formula, system, theory, remark, "infrared intensity (per cell, field normal to the surface) [km/mol]"
α-cristobalite SiO2(101) with 4.9 single silanols per nm², "band of the Si-O stretch of OH bonded to Si (mixed with the motion of the slab's own bonds; the higher in wavenumber of 2 such; one mode per cell) at the reacting site before the step O-MoCl4* + H2O → O-MoCl3(OH)* + HCl (earlier: MoCl5 binds at O-H and loses Cl as HCl), 1.6 nm² cell", PBEsol, not checked against measurements, 9.0
β-phase Si3N4 (0001) surface with areal densities of 6.0 NH2/nm² and 6.0 NH/nm², "band of the twist of NH2 bonded to Hf and N (mixed with the rock of NH2 bonded to Hf and N; bend of NH bonded to Hf and N; one mode per cell) at the reacting site after the step N-HfCl3* + N2H4 → N-HfCl2(NHNH2)* + HCl (earlier: HfCl4 binds at N-H and loses Cl as HCl), slab model with a cell area of 1.5 nm²", rev-vdW-DF2, not checked against measurements; the product may have lower forms, 1.8
otherwise H-terminated Si(001)-2×1, "band of the antisymmetric Ge-H stretch of GeH3 bonded to Ge (2 modes per cell) at the reacting site before the step GeH3* → GeH* + H2(g) (at the two atoms of one dimer (Ge-GeH3 and Ge-H)), slab model with a cell area of 2.4 nm²", rev-vdW-DF2, not checked against measurements, 7.3
bare Ru(0001) surface, "band of the bend of CH bonded to two C and Ru (the 2nd highest in wavenumber of 6 such; one mode per cell) at the reacting site after the step RuCp2 → C10H9Ru* + H* (RuCp2 dissociates at a C-H bond of a ring), slab model with a cell area of 1.0 nm²", r2SCAN+rVV10, not checked against measurements; the product may have lower forms, 0.0